Calculated properties

| formula | case | method | remark | result |
|---|---|---|---|---|
| Si(100)-(2×1), with one H on each dimer atom | reaction Si-H* + Hf(MeCp)2Me(OMe) → Si-Hf(MeCp)2(OMe)* + CH4 (ligand exchange on a hydrogen-ended surface), 1.18 nm² cell | HSE06-D3(BJ)//r2SCAN+rVV10 | not checked against measurements | adsorption energy before reaction (negative if bound) -0.82 eV; reaction energy (from the separated reactants to the separated products) -1.37 eV; reaction energy (from the separated reactants to the separated products, at the best site found) -1.58 eV; reaction energy (from the separated reactants to the adsorbed products, before desorption) -0.91 eV |
| amorphous SiO2 surface with a coverage of 4.1 OH/nm² | etch step (*O)Si(OH)3 + HCOOH(g) → *OH + Si(OCHO)(OH)3(g) (HCOOH breaking the last Si-O back bond; once the site has reacted with 2 H2O), reaction site: Si, initial bonds to O: 1.61, 1.61, 1.63 and 1.65 Å, bond broken: 1.63 Å, cell area: 1.45 nm² | HSE06-D3(BJ)//r2SCAN+rVV10 with a ωB97M-V cluster correction | not checked against measurements; one patch of a glass that a learned potential made; one site of one small amorphous model; the surface is metastable, as it has a lower form | adsorption energy before reaction (negative if bound) -0.93 eV; reaction energy (from the separated reactants to the separated products) 0.83 eV; reaction energy (from the separated reactants to the adsorbed products, before desorption) -0.44 eV; desorption energy of the gaseous product 1.28 eV |